DFT results

tetragonal Ti2NiZn5 (I4/mmm, No. 139) was studied in PBEsol, where its V/N equals 13.6 Å^3/atom.
Within r²SCAN, Mg5Mn2Se3Te4 (R3m) is found to have a V/N of 30.0 Å^3/atom.
Within PET-OMAD-S (machine-learned potential), orthorhombic SnGe2C4Si (Aem2, No. 39) is found to have a V/N of 12.4 Å^3/atom.
TiRuO4 (C2/m) was studied in PBEsol, where its V/N equals 12.1 Å^3/atom.